First-principles data

When interstitial Ir in α-Al2O3 in R-3c (net spin 0 μB at charge +1 and 1 μB at charge 0) is calculated with HISS (remark: one charge is never the lowest (negative U); such barriers missed their lab check, and real ones can be far lower), the classical electron trapping barrier from configuration-coordinate potential energy curves, defect charge +1 before capture is 0.13 eV, the Marcus electron-capture barrier, q = +1 is 0.10 eV and the Marcus barrier for hole capture in charge state 0 is 1.80 eV.
When the band of the torsion of OH bonded to Si (one mode per cell) at the reacting site after the step O-HfCl3* + N2H4 → O-HfCl2(NHNH2)* + HCl (earlier: HfCl4 binds at O-H and loses Cl as HCl) on (101)-oriented alpha-cristobalite SiO2 with 4.9 Q3 Si-OH surface sites per nm² (1.6 nm² surface cell) is calculated with rev-vdW-DF2 (remark: such values missed their lab check in r2SCAN+rVV10; the product may have lower forms), the harmonic frequency is 759 cm-1.
When a C atom (in C4H9S; bonded to 2 H, C and S) of reacted BuSH (split into C4H9S (on Rh) and H (on Rh)) on bare Rh(111) (coverage 1.01 per nm²) is calculated with r²SCAN ΔSCF on r²SCAN+rVV10 geometries (remark: its lab check passed, but had no case like this; other products may be lower), the binding energy Eb of the carbon 1s level with respect to the Fermi energy after calibration to one experimental line is 284.81 eV.
When antipolar orthorhombic (Pbca) HfO2 with Sc on 6.25% of the cation sites, compensating vacancies on 1.56% of the O sites and uncompensated vacancies on 3.12% of the O sites (stress-free, one quasi-random Hf30Sc2O61 cell) is calculated with DFT (r2SCAN) (remark: not checked against measurements), the pseudocubic lattice parameter, shortest axis is 5.005 Å, the median of the three pseudocubic lattice parameters is 5.055 Å and the longest pseudocubic lattice parameter is 5.218 Å.
We ran HSE06 on r²SCAN geometries on an O atom (bonded to 3 In and 1 Zn; 2.81 Å from the defect) at interstitial H (charge +1; as a hydroxyl; nearest metals Zn at 2.5 Å, In at 2.7 Å, In at 2.8 Å, In at 3.2 Å and In at 3.2 Å) in amorphous indium gallium zinc oxide with an atomic ratio of In:Ga:Zn = 2:1:1 (remark: such values missed their lab check; a learned potential made the glass) and found that its ¹⁷O C_Q is -4.28 MHz.
When monoclinic (P21/c) Hf0.5Zr0.5O2 with Lu on 6.25% of the cation sites and compensating vacancies on 1.56% of the O sites (clamped to the polar phase's (001) plane at 0% biaxial strain, in its own lowest orientation, one quasi-random Hf15Zr15Lu2O63 cell) is calculated with DFT-LDA (remark: not checked against measurements), the pseudocubic lattice parameter, shortest axis is 5.007 Å, the median of the three pseudocubic lattice parameters is 5.201 Å and the longest pseudocubic lattice parameter is 5.237 Å.
We ran PBEsol on r²SCAN+rVV10 geometries on a freestanding (110)-oriented film of rocksalt MgO (Fm-3m, 10 cation layers thick) (clean film held at +2% biaxial lattice strain) (remark: not checked against measurements) and found that its surface energy (mean of both faces, relative to the equally strained crystal) is 2.31 J/m², its energy relative to the bulk rock salt (Fm-3m) phase without strain is 379.3 meV per cation, its energy of the equally strained crystal that it was cut from relative to the bulk rock salt (Fm-3m) phase without strain is 7.1 meV per cation and its size of the vacuum-level shift from one face to the other is 0.00 eV.
We ran harmonic transition-state theory on r²SCAN+rVV10//rev-vdW-DF2 on the reaction Ru(CO)* → Ru* + CO* on Ru/Si-terminated CsCl-type RuSi(110) (remark: the same calculation in rev-vdW-DF2 missed its lab check on barriers) and found that its log10 of the forward rate coefficient in s⁻¹ at 200 °C is 6.9, its log10 of the forward rate coefficient in s⁻¹ at 300 °C is 7.8, its log10 of the forward rate coefficient in s⁻¹ at 400 °C is 8.5 and its log10 kb (s⁻¹ per site, unit coverages) at 300 °C is 9.0.